crystal & space group & case & theory & result \\
\hline
(100) WMo5 surface & #12 & film thickness 11.5 Å & PBEsol & E_vac − E_F 4.2 eV \\
1T-NiTe2 & P-3m1 & (11-20) surface, 3.9 Å film & PBE & density of electronic states g(E) within roughly 0.2 eV on either side of the Fermi level 0.732 states/eV per atom \\
Rb2Al2As2O7 & #44 & N_O (3-fold site), with 14.3% nitrogen & r2SCAN & total spin magnetic moment of the cell 1 Bohr magnetons \\
TaMoN2 & - & (10-10) film, about 8 Å thick, with P for the outermost N & PBE & density of electronic states g(E) within roughly 0.2 eV on either side of the Fermi level 0.591 states/eV per atom \\